crystal  space group  method  result
tetragonal BaAg₄Al₄  P4₂/nmc  r²SCAN  principal EFG component V_zz at the Al site 0.85 ×10²¹ V/m²; electric field gradient asymmetry η at the aluminum nucleus 0.11; unsigned quadrupole coupling constant (QCC) of Al 3.01 MHz; highest nuclear quadrupole resonance frequency of aluminum 0.900 MHz
Cs2PtP2  Cmcm  r2SCAN+rVV10  principal EFG component V_zz at the P site 4.32 ×10²¹ V/m²; electric field gradient asymmetry η at the phosphorus nucleus 0.53
tetragonal CoPd₅Te  P4/mmm  r²SCAN  principal EFG component V_zz at the Co site -1.26 ×10²¹ V/m²; electric field gradient asymmetry η at the cobalt nucleus 0.00; unsigned quadrupole coupling constant (QCC) of Co 12.8 MHz; highest nuclear quadrupole resonance frequency of cobalt 2.75 MHz
tetragonal lanthanum oxyfluoride  -  r²SCAN  principal EFG component V_zz at the La site 3.51 ×10²¹ V/m²; electric field gradient asymmetry η at the lanthanum nucleus 0.00; unsigned quadrupole coupling constant (QCC) of La 17.5 MHz; highest nuclear quadrupole resonance frequency of lanthanum 3.74 MHz; principal EFG component V_zz at the O site 0.148 ×10²¹ V/m²; electric field gradient asymmetry η at the oxygen nucleus 0.00
BaCePt2As2  P-3m1  r²SCAN  principal EFG component V_zz at the Ba site -7.04 ×10²¹ V/m²; electric field gradient asymmetry η at the barium nucleus 0.00; unsigned quadrupole coupling constant (QCC) of Ba 40.2 MHz; highest nuclear quadrupole resonance frequency of barium 20.1 MHz; principal EFG component V_zz at the As site -14.4 ×10²¹ V/m²; electric field gradient asymmetry η at the arsenic nucleus 0.00
rhombohedral Na₄U₃RuN₈  R-3m  r²SCAN  principal EFG component V_zz at the Ru site -14.6 ×10²¹ V/m²; electric field gradient asymmetry η at the ruthenium nucleus 0.00; unsigned quadrupole coupling constant (QCC) of Ru 162 MHz; highest nuclear quadrupole resonance frequency of ruthenium 48.7 MHz
YRh2B2  I4/mmm  r²SCAN  principal EFG component V_zz at the Y site -9.97 ×10²¹ V/m²; electric field gradient asymmetry η at the yttrium nucleus 0.00; principal EFG component V_zz at the Rh site 6.46 ×10²¹ V/m²; electric field gradient asymmetry η at the rhodium nucleus 0.00; principal EFG component V_zz at the B site 0.82 ×10²¹ V/m²; electric field gradient asymmetry η at the boron nucleus 0.00
Er2Ti2O7  Fd-3m  r²SCAN  principal EFG component V_zz at the Ti site 4.92 ×10²¹ V/m²; electric field gradient asymmetry η at the titanium nucleus 0.00; unsigned quadrupole coupling constant (QCC) of Ti 29.4 MHz; highest nuclear quadrupole resonance frequency of titanium 6.29 MHz
hexagonal SrPd₆Ga₄  P-6m2  r²SCAN  principal EFG component V_zz at the Sr site -2.62 ×10²¹ V/m²; electric field gradient asymmetry η at the strontium nucleus 0.00; unsigned quadrupole coupling constant (QCC) of Sr 19.4 MHz; highest nuclear quadrupole resonance frequency of strontium 3.23 MHz
Ni5S4  I-42m  r²SCAN  principal EFG component V_zz at the S site 4.64 ×10²¹ V/m²; electric field gradient asymmetry η at the sulfur nucleus 0.06; unsigned quadrupole coupling constant (QCC) of S 7.79 MHz; highest nuclear quadrupole resonance frequency of sulfur 3.90 MHz
rhombohedral Mg₂PdAl₃  R-3m  r²SCAN  principal EFG component V_zz at the Mg site -0.49 ×10²¹ V/m²; electric field gradient asymmetry η at the magnesium nucleus 0.00; unsigned quadrupole coupling constant (QCC) of Mg 2.35 MHz; highest nuclear quadrupole resonance frequency of magnesium 0.706 MHz; principal EFG component V_zz at the Al site -1.23 ×10²¹ V/m²; electric field gradient asymmetry η at the aluminum nucleus 0.86
ThPdAl  P-62m  r²SCAN  principal EFG component V_zz at the Th site -24.9 ×10²¹ V/m²; electric field gradient asymmetry η at the thorium nucleus 0.79; unsigned quadrupole coupling constant (QCC) of Th 1870 MHz; highest nuclear quadrupole resonance frequency of thorium 512 MHz; principal EFG component V_zz at the Al site 0.79 ×10²¹ V/m²; electric field gradient asymmetry η at the aluminum nucleus 0.80
orthorhombic Hf₃Co₄Ge₂Si₂  Immm  r²SCAN  principal EFG component V_zz at the Co site -4.15 ×10²¹ V/m²; electric field gradient asymmetry η at the cobalt nucleus 0.52; unsigned quadrupole coupling constant (QCC) of Co 42.1 MHz; highest nuclear quadrupole resonance frequency of cobalt 8.78 MHz; principal EFG component V_zz at the Ge site 7.45 ×10²¹ V/m²; electric field gradient asymmetry η at the germanium nucleus 0.26
tetragonal ZnGaSb₂  I-42d  r2SCAN+rVV10  principal EFG component V_zz at the Zn site 0.48 ×10²¹ V/m²; electric field gradient asymmetry η at the zinc nucleus 0.00; unsigned quadrupole coupling constant (QCC) of Zn 1.42 MHz; highest nuclear quadrupole resonance frequency of zinc 0.426 MHz; principal EFG component V_zz at the Ga site 0.15 ×10²¹ V/m²; electric field gradient asymmetry η at the gallium nucleus 0.00
orthorhombic Y₂NiSb  Amm2  r²SCAN  principal EFG component V_zz at the Ni site 0.92 ×10²¹ V/m²; electric field gradient asymmetry η at the nickel nucleus 0.77; unsigned quadrupole coupling constant (QCC) of Ni 3.58 MHz; highest nuclear quadrupole resonance frequency of nickel 1.96 MHz; principal EFG component V_zz at the Sb site -6.39 ×10²¹ V/m²; electric field gradient asymmetry η at the antimony nucleus 0.28
monoclinic Pd₃Bi₂Se  C2/c  r²SCAN  principal EFG component V_zz at the Bi site -17.9 ×10²¹ V/m²; electric field gradient asymmetry η at the bismuth nucleus 0.23; unsigned quadrupole coupling constant (QCC) of Bi 182 MHz; highest nuclear quadrupole resonance frequency of bismuth 30.3 MHz; principal EFG component V_zz at the Se site 5.21 ×10²¹ V/m²; electric field gradient asymmetry η at the selenium nucleus 0.80